Calculated properties

A surface O atom (bonded to Ga, and to Si of the adsorbate; 0.4 Å below the adsorbate-free surface's top heavy atom; one of 2 alike) beside the adsorbed product of the step O-H* + O-Si(SiCl3)Cl2* → (O)2Si(SiCl3)Cl* + HCl (earlier: Si2Cl6 binds at O-H and loses Cl as HCl; SiCl3 = trichlorosilyl) on amorphous InGaZnO4 with 6.9 OH per nm² (coverage 0.86 per nm²) was studied in PBEsol ΔSCF on r2SCAN+rVV10 geometries (remark: its lab check passed, but had no case like this; one small patch, and a learned potential made the glass; the surface is metastable, as it has a lower form; the product may have lower forms), where its O 1s XPS binding energy referred to the vacuum level of the surface before adsorption and calibrated to a single measured peak equals 535.96 eV and its O 1s chemical shift referenced to the substrate's own O 1s line equals 1.32 eV.
Within rev-vdW-DF2, dissociation of adsorbed BH2OC(CH3)(CHC(CH3)(O)) into adsorbed BHOC(CH3)(CHC(CH3)(O)) and an adsorbed H atom on the (111) surface of Mo (remark: not checked against measurements) is found to have a ΔE_rxn (species adsorbed separately) of -0.42 eV.
Pca2₁ HfO2 with In on 6.25% and Nb on 6.25% of the cation sites (σ = 0, Hf28In2Nb2O64 SQS (one configuration), monodomain, direction 1 = longest axis, direction 3 = +P defined from the fluorite structure) was studied in hybrid DFT (HSE06) (remark: not checked against measurements), where its second-order elastic constant C44 equals 95 GPa, its second-order elastic constant C55 equals 84 GPa and its second-order elastic constant C66 equals 127 GPa.
monoclinic P21/c ZrO2 with Ge replacing 6.25% of the cations, the Ge filling neighbouring cation planes one after another, normal to the polar phase's c axis (fully relaxed Zr30Ge2O64 supercell) was studied in DFT (PBEsol) (remark: not checked against measurements), where its energy relative to the polar orthorhombic Pca2_1 phase equals -47.0 meV per formula unit.
Within r2SCAN with half a core hole, the mean spectrum of 8 random O atoms in amorphous InZnO_x (In/Zn = 1/3) (pristine, quenched model 2, 1 eV broadening, energies calibrated against the measured ZnO peak) (remark: not checked against measurements; a learned potential made the glass) is found to have an O K-edge XANES peak height (absolute cross section, peak 1 of 2) of 0.95 Mb and an O K-edge XANES peak height (absolute cross section, 2nd of 2 peaks) of 0.96 Mb.
CO* on O-precovered Ru(0001), 9.8 O nm⁻² (surface cell area 1.02 nm²) was studied in r2SCAN+rVV10//rev-vdW-DF2 (remark: the same calculation in rev-vdW-DF2 missed its lab check on clean surfaces), where its E_ad (negative = bound) equals -1.96 eV and its coverage-induced change in adsorption energy from the clean surface (positive if weaker) equals 0.25 eV.
a free pair of neutral sulfur and ruthenium atoms (lowest electronic state found, interaction energy divided by the bare nuclear Coulomb repulsion) was studied in scalar-relativistic r2SCAN (remark: not checked against measurements), where its V(r)/[Z₁Z₂e²/(4πε₀r)] at a separation of 0.25 Å equals 0.188, its V(r)/[Z₁Z₂e²/(4πε₀r)] at a separation of 0.3 Å equals 0.149, its V(r)/[Z₁Z₂e²/(4πε₀r)] at a separation of 0.35 Å equals 0.121, its V(r)/[Z₁Z₂e²/(4πε₀r)] at a separation of 0.4 Å equals 0.0974, its V(r)/[Z₁Z₂e²/(4πε₀r)] at a separation of 0.45 Å equals 0.0781 and its V(r)/[Z₁Z₂e²/(4πε₀r)] at a separation of 0.5 Å equals 0.0636.
The reaction O-[C4H12NSi]* + Ta(NMe2)5 → O-Ta(NMe2)4* + [C4H12NSi]NMe2 (Ta(NMe2)5 = pentakis(dimethylamido)tantalum) at a full inhibitor layer of bis(dimethylamino)dimethylsilane (bound by SiMe2(NMe2)2 + H* → SiC4H12N* + C2H7N; 2.1 per nm²), less one molecule per cell, on amorphous SiO2 surface bearing 4.1 OH groups per nm² (1.45 nm² supercell) was studied in ωB97M-V//r2SCAN+rVV10 (remark: not checked against measurements; one patch of a glass that a learned potential made; the reference layer relaxed to a lower form; the slab has a lower form), where its reaction energy from the separated reactants to the adsorbed products equals -0.23 eV and its ΔE_rxn (separated reactants → separated products) equals -0.18 eV.
An H atom (of a hydroxyl; nearest O at 0.974 and 1.97 Å; its O has Zn at 1.92 Å (which has 5 O), In at 2.26 Å (5 O)) at interstitial H (charge -1; as a hydroxyl; nearest metals Zn at 2.5 Å, In at 2.8 Å, In at 2.8 Å, Ga at 3.0 Å and Ga at 3.1 Å) in amorphous 4:1:1 indium-gallium-zinc oxide was studied in DFT (r2SCAN) (remark: such values missed their lab check, which had only other elements; a learned potential made the glass; it may ionize in a larger cell; metals trap two of the electrons, and in HSE06 such forms are almost never as stable as charge +1), where its C_Q(²H) equals 0.269 MHz and its asymmetry η_Q of the quadrupole coupling tensor equals 0.04.
Within DFT (LDA), wurtzite AlN with Zn on 6.25% of the cation sites and Mo on 2.08% of the cation sites (stress-free, one quasi-random Al44Zn3MoN48 cell, uniform polarization reversal through the layered hexagonal structure) (remark: not checked against measurements) is found to have a barrier height for polarization switching of 174.9 meV per formula unit, a reaction energy of polarization switching, E_final − E_initial, without dopant rearrangement of -5.1 meV per formula unit and a spontaneous polarisation along c, taken as half the switched charge of 134.3 μC/cm².
an unsupported (001) nanosheet comprising 6 cationic layers of m-HfO2 (P21/c) (surface excess of 2 O per 26 Å² on each side, as peroxo species) was studied in HSE06 on r2SCAN+rVV10 geometries (remark: not checked against measurements; the k-mesh can miss a band edge), where its E_ea relative to the bulk conduction-band edge (mean of both sides) equals 4.06 eV.
Within rev-vdW-DF2, H loss from cyclo[C(CH2CH3)CH2CH2CH2CH]* to the surface, giving cyclo[C(CH2CH3)CH2CH2CHCH]* + H*, on Co(0001) is found to have a carbon-hydrogen distance in the activated complex (bond being broken) of 1.51 Å, a TS imaginary mode frequency with a frozen slab (absolute value) of 852 cm^-1, a net Bader charge of the adsorbate at the transition state of -0.43 e and a ΔZPE‡ (forward) of -0.13 eV.